Computed values

Ta4WMo5 (space group P4/mmm), (110) surface, 4.5 Å film | DFT-PBEsol | theoretical E_g 0.00 eV
As3 In8 Sb5 (space group Cm), Si incorporated on the As sublattice (Si_As) (site 2 of 3), site fraction 1/9 | r2SCAN+D3(BJ)-ATM | substitution energy E_sub 1.51 eV
Au1 Ca1 Ga1 Mg1 Zn1 (space group C2) | DFT-HSE06 | K_0 54 GPa
Mo4 S1 Se6 Te1 (space group P3m1), neutral Te self-interstitial (Te_i), 48-atom simulation cell, with respect to the elemental phases | DFT (LDA) (remark: doubtful: it includes the strain energy of another functional's geometry) | ΔE_f 1.96 eV